First-principles data

Calculations on W2CrMn3 (R-3m) with r²SCAN yield an average W Bader charge of 0.06 e, an average Cr Bader charge of 0.22 e and an average Mn Bader charge of -0.11 e. Calculations on Ti5CuGa4 (P4/mmm) with r²SCAN yield a Ga 4p electron count per atom (filled states) of 2.4 and an EF-referenced center of mass of the occupied Ga 4p partial DOS of -3.29 eV. With r²SCAN, we obtain for SrAu12Al6 (R-3m) an unscreened Drude ħω_p of 5.25 eV, a lowest unscreened intraband plasma energy over electric-field directions of 4.92 eV, a −ε1/ε2 at 633 nm of 1.5, a solar absorptance of an opaque sample of 20 %, a luminous transmittance of a 10 nm thick film of 27 % and an energy width ΔE of the hyperbolic window of 0.00 eV. With r²SCAN, we obtain for In3PO4 (P63) a modulus of rigidity (G) of 16.3 GPa, a tensile modulus of 37.8 GPa, a Poisson's ratio of 0.16, a ρ of 5.03 g/cm³, a bulk modulus of 18.0 GPa and an elastic anisotropy index Aᵁ of 0.39. With r2SCAN+rVV10, we obtain for Sn(SO4)2·2H2O (P21/c) an average Sn Bader charge of 2.72 e, an average H Bader charge of 0.68 e, an average S Bader charge of 4.08 e and an average O Bader charge of -1.36 e. With r²SCAN, we obtain for Ag9GaAl2 (P4/mmm) a shortest Ag–Ag bond length of 2.85 Å, an Ag–Al nearest-neighbor distance of 2.86 Å and an Ag–Ga nearest-neighbor distance of 2.88 Å. Calculations on Sc3Ga2Al (P4/mmm) with r²SCAN yield an unsigned quadrupole coupling constant (QCC) of Al of 0.275 MHz and a max. NQR freq. (Al) of 0.083 MHz. Calculations on PdPt2Bi2 (R-3m) with r²SCAN yield a computed band gap of 0.00 eV.